{"compound": "Al2GaN4Sc", "space_group": "P3m1, trigonal", "system": "uniaxial strain ε = -1% along [0001]", "method": "PET-OMat-S (machine-learned potential)", "strain energy Es [meV per atom]": 0.931, "uniaxial stress σ (positive in tension) [GPa]": -2.446}